Calculated properties

HSE06 hybrid DFT predicts that Al2Mo3Nb3 in R32, No. 155 (lattice fixed to that of W3Mo3Al2) has a calculated E_gap of 0.00 eV.